formula, case, method, remark, shortest edge of the pseudocubic cell [Å], middle edge of the pseudocubic cell [Å], longest edge of the pseudocubic cell [Å]
"Al:HfO₂ in the antipolar Pbca phase, 12.5 cation% Al, with compensating V_O on 3.12% of O sites", "clamped to the polar phase's (111) plane at 0% biaxial strain, in its own lowest orientation, one quasi-random Hf28Al4O62 cell", LDA, not checked against measurements, 4.921, 4.974, 5.155
non-polar orthorhombic HfO₂ (space group Pbcn) co-doped with 6.25 cat.% Al and 3.12 cat.% Mo, "stress-free, one quasi-random Hf29Al2MoO64 cell", PBEsol, not checked against measurements, 4.873, 5.160, 5.673
polar orthorhombic (Pca21) HfO2 with Nd on 6.25% of the cation sites and compensating vacancies on 1.56% of the O sites, "clamped to the polar phase's (111) plane at +2% biaxial strain, in its own lowest orientation, one quasi-random Hf30Nd2O63 cell", LDA, not checked against measurements, 5.043, 5.068, 5.245
antipolar orthorhombic (Pbca) HfO₂ co-doped with 3.12 cat.% Si and 3.12 cat.% Ce, "stress-free, one quasi-random Hf30SiCeO64 cell", r2SCAN, not checked against measurements, 5.010, 5.076, 5.223
"Sc,H-codoped t-Hf₀.₅Zr₀.₅O₂ (P42/nmc) with 6.25% Sc on the cation sublattice and 3.12% H on the anion sublattice", "stress-free, one quasi-random Hf15Zr15Sc2O62H2 cell", r2SCAN, not checked against measurements, 5.072, 5.072, 5.205
"Sr:Hf₀.₅Zr₀.₅O₂ in the antipolar Pbca phase, 3.12 cation% Sr, with compensating V_O on 1.56% of O sites", "clamped to the polar phase's (001) plane at -3% biaxial strain, in its own lowest orientation, one quasi-random Zr16Hf15SrO63 cell", LDA, not checked against measurements, 4.853, 5.051, 5.255
polar o-ZrO₂ with 6.25% of the cations replaced by Sn, "clamped to the polar phase's (001) plane at 0% biaxial strain, in its own lowest orientation, one quasi-random Zr30Sn2O64 cell", LDA, not checked against measurements, 5.014, 5.032, 5.217
"Er:Hf₀.₅Zr₀.₅O₂ in the antipolar Pbca phase, 6.25 cation% Er, with compensating V_O on 1.56% of O sites", "clamped to the polar phase's (001) plane at 0% biaxial strain, in its own lowest orientation, one quasi-random Hf15Zr15Er2O63 cell", PBEsol, not checked against measurements, 5.049, 5.073, 5.252
"Ho:HfO₂ in the antipolar Pbca phase, 18.8 cation% Ho, with compensating V_O on 4.69% of O sites", "stress-free, one quasi-random Hf26Ho6O61 cell", PBEsol, not checked against measurements; a more distorted form of the stress-free antipolar phase is lower, 5.067, 5.116, 5.237
tetragonal (P42/nmc) Hf0.5Zr0.5O2 with Ho on 12.5% of the cation sites and compensating vacancies on 3.12% of the O sites, "stress-free, one quasi-random Hf14Zr14Ho4O62 cell", PBEsol, not checked against measurements, 5.100, 5.102, 5.138
"Ba:Hf₀.₅Zr₀.₅O₂ in the antipolar Pbca phase, 6.25 cation% Ba, with compensating V_O on 3.12% of O sites", "clamped to the polar phase's (111) plane at +2% biaxial strain, in its own lowest orientation, one quasi-random Hf15Zr15Ba2O62 cell", PBEsol, not checked against measurements, 5.052, 5.164, 5.324
polar orthorhombic (Pca21) HfO₂ with La on 6.25% of the cation sites and compensating vacancies on 1.56% of the O sites, "clamped to the polar phase's (111) plane at +1% biaxial strain, in its own lowest orientation, one quasi-random Hf30La2O63 cell", r²SCAN+rVV10, not checked against measurements, 5.066, 5.109, 5.284